We ran r2SCAN on HfMnB4 (space group No. 55) and found that its ΔE_f is -0.68 eV per atom.